compound	space group	theory	lowest optical phonon at the zone centre (negative if imaginary) [cm⁻¹]
Cs<sub>2</sub>OsCl<sub>5</sub>Br	I4mm	SevenNet-l3i5 (machine-learned potential)	34.97
Zr<sub>2</sub>Ti<sub>3</sub>N<sub>5</sub>	Immm	PBEsol	149.6